Computed values

BaZnBO3F (space group P-6) | r2SCAN meta-GGA | band gap pressure coefficient 38.1 meV/GPa | calculated dE_g/d ln V -3.48 eV | calculated dE_g^dir/d ln V -3.09 eV | incompressibility K 91.3 GPa
Ni3Ba2Ge2 (space group Pmma) | r2SCAN meta-GGA | nearest-neighbour Ni–Ge distance 2.31 Å | nearest-neighbour Ba–Ni distance 2.99 Å | nearest-neighbour Ba–Ge distance 3.34 Å
Al7MgLa8O24 (space group Pm-3m) | r2SCAN meta-GGA | nearest-neighbour Al–O distance 1.82 Å | nearest-neighbour Mg–O distance 1.98 Å | nearest-neighbour La–O distance 2.68 Å
BiAgOS (space group Pcca) | r2SCAN meta-GGA | unsigned quadrupole coupling constant (QCC) of S 9.73 MHz | highest S NQR frequency 5.39 MHz